Simulation summary

CpNi(allyl)/SiH₃CH₃ thermal ALD process for NiSi₂ on Si-terminated NiSi₂(111), doses: 10 Pa for 2 s then 100 Pa for 10 s, with 5 s purges by a mean-field microkinetic model on rev-vdW-DF2 (worse than guessing on published processes) (remark: this model missed its lab check; growth from the precursor alone may be false; the model has no sink for the precursor's carbon, so any that stays limits growth; saturation is unsure, as dense layers rebuild the surface; no growth of NiSi2; that may be false, as this functional puts deposition too far uphill) → net Ni growth per cycle (100 °C) 0.011 atoms/nm², net Si growth per cycle (100 °C) 0.00 atoms/nm²
thermal ALD of Ni2Si on Ni-terminated δ-Ni2Si(100) (axes b < a < c) from Ni(EtCp)2, then SiH3Cl, doses: 10 Pa for 2 s then 100 Pa for 10 s, with 5 s purges by a mean-field microkinetic model on optB88-vdW//rev-vdW-DF2 (worse than guessing on published processes) (remark: this model missed its lab check; growth from the precursor alone may be false; the model has no sink for the precursor's carbon, so any that stays limits growth; some by-products' volatility is assumed; saturation is unsure, as dense layers rebuild the surface; unlimited, CVD-like growth from an endless supply of gas, off the film's composition, with solid C favoured; not yet steady) → net Ni growth per cycle (300 °C) 2.6 atoms/nm², net Si growth per cycle (300 °C) 5.2 atoms/nm²
thermal ALD of Ni on Ni(111) from NiCl2, then Al(CH3)3, doses: 10 Pa for 2 s then 100 Pa for 10 s, with 5 s purges by a mean-field microkinetic model on rev-vdW-DF2 (worse than guessing on published processes) (remark: this model missed its lab check; growth may be false or begin too cold, as the functionals may put it too far downhill; saturation is unsure, as dense layers rebuild the surface; no growth of Ni, with solid C favoured; growth may be false, as a reactant would probably just condense) → net Ni growth per cycle (100 °C) 0.00 atoms/nm², net Ni growth per cycle (200 °C) 0.00 atoms/nm²
thermal ALD of NiSi on Ni/Si-terminated NiSi(111) using Ni(CH₂CHCH₂)₂ and then SiH₂I₂, doses: 10 Pa for 2 s then 100 Pa for 10 s, with 5 s purges by a mean-field microkinetic model on r²SCAN+rVV10//rev-vdW-DF2 (worse than guessing on published processes) (remark: this model missed its lab check; growth from the precursor alone may be false; the model has no sink for the precursor's carbon, so any that stays limits growth; some by-products' volatility is assumed; no growth of NiSi, with solid C favoured; that may be false, as this functional puts deposition too far uphill; not yet steady) → net Ni growth per cycle (200 °C) 0.038 atoms/nm², net Si growth per cycle (200 °C) 0.045 atoms/nm²
thermal ALD of NiAl on Al/Ni-terminated NiAl(110) from Ni(CO)4, then AlI3, then H2, doses: 10 Pa for 2 s then 100 Pa for 10 s then 100 Pa for 10 s, with 5 s purges by a mean-field microkinetic model on r²SCAN+rVV10//rev-vdW-DF2 (worse than guessing on published processes) (remark: this model missed its lab check; growth from the precursor alone may be false; the model has no sink for the precursor's carbon, so any that stays limits growth; unlimited, CVD-like growth from an endless supply of gas, off the film's composition, with solid Al2O3 favoured) → net Ni growth per cycle (400 °C) 160000 atoms/nm²